Simulation summary

Calculations on O vacancy in amorphous In–Ga–O with a cation ratio In:Ga of 1:1 (mean over sites, Fermi level at the conduction band minimum, against ½O2) with HISS (remark: a learned potential made the glass; not checked against measurements; some of its traps are shallow in r2SCAN, and may ionise in a larger cell) yield a formation energy (charge 0) of 4.05 eV.
With DFT (r2SCAN), we obtain for the N_O defect in a-In-Zn-O (In/Zn = 1/2) (at an O site originally bonded to Zn at 2.02 Å, Zn at 2.04 Å, In at 2.09 Å, In at 2.16 Å, Fermi level at the conduction band minimum, against ½N2 and ½O2) (remark: a learned potential made the glass; not checked against measurements, and a related check on crystals missed; one site in one model; in a larger cell the conduction band may take its electrons) a formation energy (charge -1) of 4.57 eV.
Calculations on Al(iPr-amd)(C2H5) adsorbed on Al-terminated θ-CuAl2(001) (iPr-amd: N,N'-diisopropylacetamidinate) with optB88-vdW//rev-vdW-DF2 (remark: the same calculation in rev-vdW-DF2 missed its lab check) yield a formation energy (against Al(s), CH4(g), NH3(g) and H2(g)) of 5.29 eV.
Calculations on B2 adsorbed on Al-terminated RuAl(100) with r2SCAN+rVV10//rev-vdW-DF2 (remark: the same calculation in rev-vdW-DF2 missed its lab check) yield a formation energy (against BH3(g) and H2(g)) of 0.14 eV.
With HISS, we obtain for a near-interfacial H_i defect in a heterostructure of HfO2/SiO2 on Si0.75Ge0.25(001) epitaxially strained to Si (6.6 Å into the Si0.75Ge0.25 from interface 4, the lower (001) face of Si0.75Ge0.25 against SiO2, bonded to 2 Si at charge +1, bonded to 1 Si at charge -1, Fermi level at the VBM of Si0.75Ge0.25, against H2 molecules) (remark: one site in one model; not checked against measurements) a formation energy (charge +1) of 0.93 eV, a formation energy (charge 0) of 1.85 eV and a formation energy (charge -1) of 2.42 eV.
Calculations on CCCC adsorbed on Al-terminated Al3Ta(110) with RPBE//rev-vdW-DF2 (remark: the same calculation in rev-vdW-DF2 missed its lab check) yield a formation energy (against CH4(g) and H2(g)) of 8.93 eV.
Calculations on Mo(HI)(NH)* on the Mo/N-terminated β-Mo2N(001) surface with RPBE//rev-vdW-DF2 (remark: the same calculation in rev-vdW-DF2 missed its lab check) yield a formation energy (against Mo(s), HI(g), NH3(g) and H2(g)) of 1.15 eV.
With HSE06 (relaxed in HSE06), we obtain for the Cl_O defect in a-In-Ga-O (In/Ga = 2/1) (at an O site originally bonded to Ga at 1.85 Å, In at 2.07 Å, In at 2.11 Å, Fermi level at the conduction band minimum, against ½Cl2 and ½O2) (remark: a learned potential made the glass; not checked against measurements; one site in one model; may include the glass's own relaxation) a formation energy (charge +1) of 1.91 eV and a formation energy (charge -1) of 4.89 eV.
With optB88-vdW//rev-vdW-DF2, we obtain for Ru(cyclo[C(CH2)CHCHCHCH])/Ru(0001) (remark: the same calculation in rev-vdW-DF2 missed its lab check) a formation energy (against Ru(s), CH4(g) and H2(g)) of 5.94 eV.
Calculations on the CFO/Rh(111) adsorption system with r2SCAN+rVV10//rev-vdW-DF2 (remark: the same calculation in rev-vdW-DF2 missed its lab check; the slab's lower magnetic state isn't used) yield a formation energy (against H2O(g), CH4(g), HF(g) and H2(g)) of 1.60 eV.
Calculations on atomic Ni adsorbed on Ni/Si-terminated NiSi(111) precovered with 13.0 Si per nm² (1.16 nm² cell) with r2SCAN+rVV10//rev-vdW-DF2 (remark: the same calculation in rev-vdW-DF2 missed its lab check on clean surfaces) yield a formation energy (against Ni(s)) of -0.29 eV and a change in adsorption energy from the clean surface (positive if weaker) of 0.22 eV.
Calculations on N occupying the oxygen site in underdense a-InGaZnO4 (ρ = 4.75 g cm⁻³) (at an O site originally bonded to Ga at 1.84 Å, Ga at 2.02 Å, In at 2.25 Å, Zn at 2.35 Å, Fermi level at the conduction band minimum, against ½N2 and ½O2) with DFT (r2SCAN) (remark: a learned potential made the glass; not checked against measurements, and a related check on crystals missed; a single hole may be bound too weakly; one site in one model) yield a formation energy (charge 0) of 4.65 eV.
With HISS, we obtain for H interstitial near the amorphous ZrO2/amorphous SiO2 interface (0.8 Å into the amorphous SiO2 from interface 1, bonded to 1 O at charge +1, bonded to 1 Zr at charge -1, Fermi level at the VBM of amorphous ZrO2, against H2 molecules) (remark: one site in one model; includes a wider rearrangement of the stack; not converged with the cell's size; not checked against measurements) a formation energy (charge -1) of 4.73 eV.
Calculations on an O vacancy near the interface of SiO2 on Si0.75Ge0.25(110) strained to Si (0.6 Å into the amorphous SiO2 from interface 2, at a site bonded to 2 Si, Fermi level at the VBM of Si0.75Ge0.25, against O2 molecules) with HISS (remark: one site in one model; not converged with the cell's size; not checked against measurements) yield a formation energy (charge +2) of 7.73 eV.
Calculations on O vacancy in amorphous In–Ga–Zn–O with a cation ratio In:Ga:Zn of 3:2:1 (mean over sites, Fermi level at the conduction band minimum, against ½O2) with HSE06 (relaxed in HSE06) (remark: a learned potential made the glass; not checked against measurements) yield a formation energy (charge +2) of 3.09 eV.
With DD-PBE0, we obtain for O at an interstitial site in amorphous Ga-Zn oxide (Ga:Zn = 5:1 at. ratio) (at a site where it rests at charge 0 as a peroxide ion, with O bonded to Ga at 1.94 Å, Ga at 2.03 Å, and O bonded to Ga at 1.91 Å, Ga at 2.08 Å, Fermi level at the conduction band minimum, against ½O2) (remark: a learned potential made the glass; not checked against measurements, and a related check on crystals missed; a single hole may be bound too weakly; one site in one model; a lower form of another sort isn't counted) a formation energy (charge -1) of -0.65 eV.
With RPBE//rev-vdW-DF2, we obtain for the CCH2OH/Ir(111) adsorption system (remark: the same calculation in rev-vdW-DF2 missed its lab check) a formation energy (against CH4(g), H2O(g) and H2(g)) of 2.53 eV.
Calculations on BN on Si-terminated C54-TiSi2(111) with optB88-vdW//rev-vdW-DF2 (remark: the same calculation in rev-vdW-DF2 missed its lab check; the surface itself rearranges) yield a formation energy (against BH3(g), NH3(g) and H2(g)) of -0.97 eV.
Calculations on Cl at an interstitial site in amorphous Ga-Zn oxide (Ga:Zn = 1:5 at. ratio) (at a site where it rests at charge -1 as a chloride ion, with Cl bonded to Zn at 2.37 Å, Zn at 2.41 Å, Zn at 2.81 Å, Fermi level at the conduction band minimum, against ½Cl2) with HSE06 (relaxed in HSE06) (remark: a learned potential made the glass; not checked against measurements; one site in one model) yield a formation energy (charge -1) of -1.22 eV.
With optB88-vdW//rev-vdW-DF2, we obtain for SiHF on Si-terminated Mo5Si3(110) (remark: the same calculation in rev-vdW-DF2 missed its lab check) a formation energy (against HF(g), SiH4(g) and H2(g)) of -2.01 eV.
Calculations on CCC on Al/Co-terminated CoAl(110) with optB88-vdW//rev-vdW-DF2 (remark: the same calculation in rev-vdW-DF2 missed its lab check; the program warned about an electronic state) yield a formation energy (against CH4(g) and H2(g)) of 5.05 eV.
Calculations on the Al(CH3)3F/Mo(110) adsorption system with optB88-vdW//rev-vdW-DF2 (remark: the same calculation in rev-vdW-DF2 missed its lab check; some starts fell apart, so it may be short-lived) yield a formation energy (against Al(s), CH4(g), HF(g) and H2(g)) of -1.23 eV.
Calculations on the F_O defect in a-In-Zn-O (In/Zn = 5/1) (at an O site originally bonded to Zn at 1.87 Å, Zn at 1.91 Å, In at 2.03 Å, Fermi level at the conduction band minimum, against ½F2 and ½O2) with HSE06 (relaxed in HSE06) (remark: a learned potential made the glass; not checked against measurements; one site in one model; includes a lasting rearrangement of the glass) yield a formation energy (charge -1) of 0.89 eV.
With RPBE//rev-vdW-DF2, we obtain for CHNH2 adsorbed on Hf/N-terminated HfN(100) (remark: the same calculation in rev-vdW-DF2 missed its lab check) a formation energy (against CH4(g), NH3(g) and H2(g)) of 2.33 eV.